Within PBEsol, a sheet of ScInNb2S4Se4 (+2% biaxial strain in its plane) is found to have a work function of 5.58 eV.